Calculated properties

- bond scission step c-[C(CC)CCHCHCHCH]* → c-[CCCHCHCHCH]* + C2* on Mo(111): r2SCAN+rVV10//rev-vdW-DF2 (remark: the same calculation in rev-vdW-DF2 missed its lab check) intrinsic activation energy of the surface step, from the adsorbed reactant 0.80 eV
- reaction H2* → 2 H* on Si-terminated TaSi2(10-12): RPBE//rev-vdW-DF2 (remark: DFT didn't follow the whole path) intrinsic activation energy of the surface step, from the adsorbed reactant 0.70 eV, TS energy vs. gas-phase reactant 0.71 eV
- the reaction Al(CH3)3Br* → Al(CH3)3* + Br* on Al/Sc-terminated Al3Sc(111): RPBE//rev-vdW-DF2 (remark: an adsorbate has partly split) intrinsic activation energy of the surface step, from the adsorbed reactant 0.11 eV
- loss of one Cl atom from adsorbed SiClI3 to the Ni/Si-terminated NiSi(111) surface, leaving SiI3* and Cl*: optB88-vdW//rev-vdW-DF2 (remark: the same calculation in rev-vdW-DF2 missed its lab check; the path may rise further; a lower path, on which other bonds change too, may exist; only an estimate, as no saddle converged) intrinsic activation energy of the surface step, from the adsorbed reactant 0.42 eV, TS energy vs. gas-phase reactant -0.46 eV
- CCC(CH2)CO(ads) → CH2CCC(ads) + CO(ads) on Ru(10-15): RPBE//rev-vdW-DF2 intrinsic activation energy of the surface step, from the adsorbed reactant 0.54 eV
- elementary step CCCHCHCHCHCHO* + * → CCCHCHCHCHCO* + H* on Cu(111): optB88-vdW//rev-vdW-DF2 (remark: the same calculation in rev-vdW-DF2 missed its lab check) intrinsic activation energy of the surface step, from the adsorbed reactant 1.37 eV
- reaction W(C6H6)* → W(cyclo[CCHCHCHCHCH])* + H* on Si-terminated tetragonal WSi2(112): RPBE//rev-vdW-DF2 intrinsic activation energy of the surface step, from the adsorbed reactant 1.81 eV
- H atom transfer from adsorbed Ni(CH2CHCH2)2 to the Si-terminated NiSi2(111) surface, leaving Ni(CH2CHCH2)(CH2CHCH)*: r2SCAN+rVV10//rev-vdW-DF2 (remark: the same calculation in rev-vdW-DF2 missed its lab check) intrinsic activation energy of the surface step, from the adsorbed reactant 1.38 eV, TS energy vs. gas-phase reactant -1.79 eV